Computed values

Crystal; Space group; Case; Functional; net magnetic moment μ [μB per atom]
Fe₆GaGe; Fm3̄m, #225; -; LAK; 1.94
K₂CuVS₄; Fddd, #70; (100) slab, slab thickness = 6.7 Å; PBEsol; 0.16